Computed values

1. MgMoO4 (space group I41/amd): TPSS (remark: doubtful: it includes the strain energy of another functional's geometry) energy of formation -2.2 eV/atom; vs experiment: MgMoO4 (C2/m): formation enthalpy -329.9 kcal/mol (298 K)
2. VNb2TaC4 (space group R3m): optB88-vdW (remark: doubtful: it includes the strain energy of another functional's geometry) energy of formation -0.6 eV/atom